Computed values

## ordered InAs0.2Sb0.8 [R3m], (0001) biaxial strain, ε = +4.5%
optB88-vdW results
mean atomic volume: 37 A^3/atom